Ir (Fm-3m), cleavage through a sheet of Sn on Ir sites in the (111) plane, 3.91 Sn per nm² or 1 per 4 primitive cells of the plane, neutral cell, cut between atomic planes 2.22 Å apart
functional: r²SCAN
remark: not checked against measurements
change in the rigid work of separation per Sn atom (from the pure crystal's): -1.23 eV
peak traction (in rigid separation): 35.7 GPa
relative change in the peak traction (from the pure crystal's): -16.0 %